compound & symmetry & system & theory & remark & result & experimental value \\
\hline
Nb2V2C3 & C2/m & (001) surface, 10.0 Å film & DFT-HSE06 & - & work function 3.59 eV & - \\
Au₂Ag & Pnma & neutral gold vacancy defect (site 2 of 2), supercell size: 24 atoms, chemical potential limit: Au-rich & DFT-r2SCAN & - & formation energy 0.69 eV & - \\
Sc₂S₂Te(010) & Immm & 7.6 Å thick layer & DFT (LDA) & - & ionization potential 5.63 eV & - \\
AgCu₆ & Immm & - & DFT-r2SCAN & - & lattice constant a 2.646 Å; lattice constant b 3.474 Å; lattice constant c 18.77 Å; density 9.415 g/cm³; mean distance to the nearest neighbour 2.529 Å; shortest distance between two atoms 2.508 Å & - \\
ordered In₀.₅Ga₀.₅P & Cm & - & DFT-PBEsol & - & calculated band gap 0.86 eV & In0.5Ga0.5P (alloy): band gap 1.99 eV (13 K, direct) \\
Zr₂Ru₃PdSi₃ & Amm2 & - & r2SCAN-L & doubtful: it includes the strain energy of another functional's geometry & formation energy -0.70 eV/atom & - \\
Ag₂ZnGeSe₄ & I4̄ & - & TASK & - & calculated widest gap near the Fermi level 1.251 eV; calculated gap between filled and empty levels 1.251 eV & - \\
Y₆PtTe₃S₂ & C2/m & selenium-for-tellurium substitution (site 1 of 2), 1 out of 12 & DFT-HSE06 & - & substitution energy -0.75 eV & - \\
SrO2 & Cmcm & (100) surface, 5.2 Å film & HSE12 & - & ionization potential 5.32 eV & - \\
KNa₂VSe₄ & - & (100) slab, ca. 11 Å thick, in the ordered crystal's own setting & DFT-r2SCAN & - & electron affinity 4.59 eV & - \\
TlF & Pbcm & two-dimensional structure, N = 2 layers & r2SCAN+rVV10 & - & mean distance to the nearest neighbour 2.428 Å; height between the outermost atoms 9.368 Å; mean spacing of the layers 6.163 Å & - \\
Ir₃Se₂Te₄(110) & C2/m & 15.4 Å thick layer & PET-OMat-S (machine-learned potential) & - & surface energy 0.96 J/m2 & - \\
Fe₅Pt₄Pd & P2/m & - & DFT-r2SCAN & - & lowest optical phonon at the zone centre (negative if imaginary) 44.53 cm⁻¹ & - \\
Mn₂GeBr₆ & C2/m & two-dimensional structure, N = 2 layers & DFT-HSE06 & - & hole mass (harmonic mean over directions) 1.090 m_e; largest spin moment on one atom 4.658 μB & - \\
ordered Hf₀.₅Zr₀.₅N & P6̄m2 & neutral hafnium vacancy defect, relative to the pure elements, supercell of 48 atoms & DFT-HSE06 & doubtful: it includes the strain energy of another functional's geometry & formation energy 4.09 eV & - \\
La3Ni2Ge2 & Immm & - & HISS & - & density of states within about 0.2 eV of the Fermi level 0.560 states/eV per atom & - \\